Simulation summary

| crystal | symmetry | case | theory | result |
|---|---|---|---|---|
| monoclinic V5Pd | C2/m | (010) face, 9.1 Å thick layer | PBEsol | surface energy 2.90 J/m² |
| hexagonal Hf4SnC2As | P-6m2 | V_As^0, supercell size: 32 atoms | r²SCAN | mean outward shift of the defect site's first shell of neighbours -0.016 Å; largest shift of a host atom 0.052 Å |
| tetragonal barium cuprate | P4/mmm | V_O^0, 32-atom simulation cell, with respect to the elemental phases | PBEsol | formation energy 1.97 eV |
| SrAcO2I | I4mm | - | SevenNet-l3i5 (machine-learned potential) | bulk modulus 41 GPa |